Calculated properties

rev-vdW-DF2 predicts that the band of the bend of OH bonded to Hf and Zr (mixed with the Zr-O stretch of OH bonded to Hf and Zr; torsion of OH bonded to Si; the 2nd highest in wavenumber of 3 such; one mode per cell) at the reacting site after the step Zr-O-H* + HfCl4 → Zr-O-HfCl3* + HCl (earlier: ZrCl4 binds at O-H and loses Cl as HCl, then H2O replaces the grafted group's Cl with OH, releasing HCl (three times)) on α-cristobalite SiO2(101) surface with 4.9 single silanol groups per nm² (A_cell = 1.6 nm²) (remark: not checked against measurements; the product may have lower forms; less sure, as it couples to atoms that were held) has an infrared band strength per cell for out-of-plane polarisation of 2.7 km/mol.